Calculated properties

HSE predicts that WTl4O5 (No. 79) has a computed min. direct gap of 3.127 eV and a hole effective mass (harmonic mean over directions) of 0.725 m_e.
HSE12+SOC gives C3H3BrN2O3 (No. 11) a computed min. direct gap of 4.548 eV and a hole effective mass (harmonic mean over directions) of 2.541 m_e.
DD-RSH-CAM gives ZnSr2O2Cl2 (No. 12) a computed min. direct gap of 7.045 eV.
HSE predicts that Mg4SiGe3P2As6 (No. 1) (+1.5% strain along [001], no Poisson relaxation) has a computed min. direct gap of 1.858 eV.